compound & symmetry & theory & result \\
\hline
melilite-type Y2Be2GeO7 & - & r2SCAN & calculated lowest direct bandgap 5.39 eV \\
rubidium hexafluorozirconate (Rb2ZrF6) & No. 71 & r2SCAN & calculated lowest direct bandgap 6.38 eV \\
ScZnPO & No. 166 & r2SCAN & calculated lowest direct bandgap 1.25 eV \\
LaZn3P3 & No. 194 & HSE06 & calculated lowest direct bandgap 1.74 eV \\
RbCdHfF7 & No. 63 & r2SCAN & calculated lowest direct bandgap 6.02 eV \\
BeCN2 & P21/c & HSE06 & calculated lowest direct bandgap 3.05 eV \\
lucabindiite (KAs4O6Cl) & - & HSE06 & calculated lowest direct bandgap 4.70 eV \\
AuScO2 & R-3m & HSE06 & calculated lowest direct bandgap 2.95 eV; density ρ 8.23 g/cm3; decomposition energy ΔE_d (compound minus competing phases) 18 meV atom⁻¹ \\
RbICl & I4/mmm & HSE06 & calculated lowest direct bandgap 2.94 eV \\
Rb2TiCl4F2 & No. 12 & HSE06 & calculated lowest direct bandgap 3.54 eV \\
BiBr2Cl & No. 12 & HSE06+D3 & calculated lowest direct bandgap 3.70 eV; density ρ 5.07 g/cm3; decomposition energy ΔE_d (compound minus competing phases) 14 meV atom⁻¹ \\
silver zinc iodide (Ag2ZnI4) & No. 82 & HSE06 & calculated lowest direct bandgap 3.16 eV \\